DFT results

crystal & space group & system & method & result \\
\hline
WTiK2N4 & I-4, no. 82 & - & WC & hole mass (harmonic mean over directions) 0.864 m_e \\
Zr2IrNi3Si4 & P-4m2 & +1% biaxial strain in the (001) plane, other dimensions held & HSE06 & theoretical band gap 0.00 eV \\
InNiSc2O6 & R3, no. 146 & - & CHGNet 0.3.0 (machine-learned potential) & lowest optical phonon at the zone centre (negative if imaginary) 129.6 cm⁻¹ \\
ZnMo2C & R-3m, no. 166 & - & PBEsol & elastic Debye temperature 432.4 K \\